{"formula": "CaTaIr2Al", "sg": "I-4m2", "xc": "r²SCAN", "remark": "metallic, and in good metals electrons carry most of the heat", "electronic thermal conductivity κ_e at 300 K estimated using the Wiedemann-Franz law [W m-1 K-1]": 17, "ratio of bulk to shear moduli (K/G)": 3.78, "longitudinal sound velocity [km/s]": 4.28, "transverse sound velocity [km/s]": 1.89, "average speed of sound [km/s]": 2.13, "T_D [K]": 237, "glass limit of κ_lat [W m-1 K-1]": 0.62}